DFT results

hybrid DFT (HSE06) run on InGaZnO4 (P2/m), Zn on Ga's site, Ga and Zn ordered in rows, charge +1, spin 1, about Cs symmetry, nucleus: Ga with 5 O at 1.85 to 2.15 Å, 1.93 Å from the atom with the most spin, mean of 2 alike (remark: the isotropic part lacks core polarization) finished: principal ⁶⁹Ga hyperfine value (smallest in size) = -32.6 MHz, principal ⁶⁹Ga hyperfine value (middle in size) = -33.6 MHz, principal ⁶⁹Ga hyperfine value (largest in size) = -34.4 MHz
hybrid DFT (HSE06) run on GaN (gallium(III) nitride), Li_Ga, charge 0, spin 1, about Cs symmetry, nucleus: Ga with 4 N at 1.89 to 1.97 Å, 3.86 Å from the atom with the most spin, mean of 2 alike (remark: the isotropic part lacks core polarization) finished: principal ⁶⁹Ga hyperfine value (smallest in size) = -4.93 MHz, principal ⁶⁹Ga hyperfine value (middle in size) = -5.45 MHz, principal ⁶⁹Ga hyperfine value (largest in size) = -5.71 MHz
hybrid DFT (HSE06) run on beta-Ga2O3 (C2/m), Fe on Ga's site, charge +1, spin 2, on the Ga site with 6 O at a mean 2.00 Å, about C1 symmetry, nucleus: Ga with 4 O at 1.82 to 1.90 Å, 3.32 Å from the atom with the most spin (remark: the ground state is unsure; the isotropic part lacks core polarization) finished: principal ⁶⁹Ga hyperfine value (smallest in size) = 7.64 MHz, principal ⁶⁹Ga hyperfine value (middle in size) = 7.75 MHz, principal ⁶⁹Ga hyperfine value (largest in size) = 10.3 MHz